First-principles data

## tantalum triselenide (space group P2_1/m)
r²SCAN+rVV10 results
net magnetization: 0.0 μB per atom

## In3 P1 S2 (space group P3m1)
r²SCAN+rVV10 results
net magnetization: 0.0 μB per atom

## Pb1 Pd3 S2 Sn1 (space group R-3m)
r2SCAN meta-GGA results
net magnetization: 0.0 μB per atom

## Mg3BeAl3Si2 (space group P-62m)
r2SCAN meta-GGA results
net magnetization: 0.0 μB per atom

## manganese(III) oxyhydroxide (space group Cm)
r2SCAN meta-GGA results
net magnetization: 0.0 μB per atom

## RbK2Tl2Cl5 (space group Immm)
r²SCAN+rVV10 results
net magnetization: 0.0 μB per atom

## Mg2 Mn3 S2 Se3 (space group I4/mmm)
r2SCAN meta-GGA results
net magnetization: 0.0 μB per atom

## Ba1 F7 Li5 (space group P31c)
r2SCAN meta-GGA results
net magnetization: 0.0 μB per atom

## Be1 Br1 I1 (space group Pmc2_1)
rev-vdW-DF2 results
net magnetization: 0.0 μB per atom

## Br3 F1 Na1 Sb1 (space group P-1)
r2SCAN meta-GGA results
net magnetization: 0.0 μB per atom

## LiAlSn2As4 (space group I-4)
r²SCAN+rVV10 results
net magnetization: 0.0 μB per atom

## Si2PH (space group Pnma)
r2SCAN meta-GGA results
net magnetization: 0.0 μB per atom

## KMnSb (space group P4/nmm)
r2SCAN meta-GGA results
net magnetization: 0.0 μB per atom

## Ca1 N3 Nd3 O1 (space group P4/mmm)
r2SCAN meta-GGA results
remark: 4f moments left out
net magnetization: 0.0 μB per atom

## Fe3 Ni1 Zr2 (space group R-3m)
r2SCAN meta-GGA results
net magnetization: 0.0 μB per atom

## Ca1 Mg1 Tl2 (space group Fm-3m)
r2SCAN meta-GGA results
net magnetization: 0.0 μB per atom

## Ba3LaP3 (space group R3c)
r²SCAN+rVV10 results
net magnetization: 0.0 μB per atom

## K1 S6 Ta3 (space group P-62m)
vdW-DF3-opt2 results
net magnetization: 0.0 μB per atom

## Ba1 Cd4 Mg2 (space group I4/mmm)
r²SCAN+rVV10 results
net magnetization: 0.0 μB per atom

## KCuH2 (space group R-3m)
r²SCAN+rVV10 results
net magnetization: 0.0 μB per atom

## In8 Rb1 (space group I4/mmm)
r²SCAN+rVV10 results
net magnetization: 0.0 μB per atom

## B3 Ir1 Pt2 (space group C2/m)
r2SCAN meta-GGA results
net magnetization: 0.0 μB per atom

## Cu1 La3 Se7 Sn1 (space group P6_3)
r2SCAN meta-GGA results
net magnetization: 0.0 μB per atom

## rock-salt TiN (space group Fm-3m)
r2SCAN meta-GGA results
net magnetization: 0.0 μB per atom